Computed values

formula, case, functional, remark, result
"thermal (non-plasma) ALD process for CoSi2 on Si-terminated CoSi2(111) with sequential Co(N,N'-diisopropylacetamidinate)2, SiCl4 and H2 exposures", "doses: 10 Pa for 2 s then 100 Pa for 10 s then 100 Pa for 10 s, with 5 s purges, iPr-amd: N,N'-diisopropylacetamidinate", a mean-field microkinetic model on rev-vdW-DF2 (worse than guessing on published processes), "this model missed its lab check; growth from the precursor alone may be false; the precursor already loosens a ligand as it lands; the model has no sink for the precursor's carbon, so any that stays limits growth; saturation is unsure, as dense layers rebuild the surface; self-limited growth, off the film's composition, with solid Si3N4 favoured; growth that counts as self-limited may still rise with the dose", net Co gain per ALD cycle at a substrate temperature of 400 °C 25 atoms/nm²
"thermally activated ALD of CoSi on cobalt/silicon-terminated CoSi(100) from the diazadiene complex [Co(iPr-dad)2], followed by SiCl4 and finally H2", "doses: 10 Pa for 2 s then 100 Pa for 10 s then 100 Pa for 10 s, with 5 s purges, iPr-dad: 1,4-diisopropyl-1,4-diazabutadiene", a mean-field microkinetic model on rev-vdW-DF2 (worse than guessing on published processes), "this model missed its lab check; the model has no sink for the precursor's carbon, so any that stays limits growth; self-limited growth, with solid C favoured", net Co gain per ALD cycle at a substrate temperature of 200 °C 1.0 atoms/nm²
"thermal ALD of Co on Co(0001) from Co(Me-amd)2, then O3", "doses: 10 Pa for 2 s then 100 Pa for 10 s, with 5 s purges, Me-amd: N,N'-dimethylacetamidinate", a mean-field microkinetic model on optB88-vdW//rev-vdW-DF2 (worse than guessing on published processes), "this model missed its lab check; the growth of metal is probably false, as such processes give oxides; the model has no sink for the precursor's carbon, so any that stays limits growth; saturation is unsure, as dense layers rebuild the surface; self-limited growth", net Co gain per ALD cycle at a substrate temperature of 400 °C 4.7 atoms/nm²